At the r2SCAN level, Al3B3N5Sb [Cm] (at 2.5 GPa) (remark: doubtful: the k-mesh, or the interpolation on it, may be too coarse) shows a density of states within about 0.4 eV of the Fermi energy of 0.145 states/eV per atom.

At the HSE06 level, SrCa2Cr3Ni3P6 [F222] (at 6 GPa) shows a density of states within about 0.4 eV of the Fermi energy of 0.306 states/eV per atom.